First-principles data

We ran r²SCAN on HSE06 geometries on the S_{O}–W_{Hf} complex in baddeleyite-type HfO₂ (charge -1, spin 3/2, on the O site with 3 Hf at a mean 2.08 Å, about C1 symmetry, nucleus: O with 3 Hf at 2.04 to 2.11 Å, 3.0 Å from the atom with the most spin) (remark: in a test radical the isotropic part was over 25% off the all-electron value) and found that its ¹⁷O hyperfine coupling (Axx + Ayy + Azz)/3 is -7.70 MHz and its ¹⁷O anisotropic hfi parameter (A∥ − a)/2 is -1.37 MHz.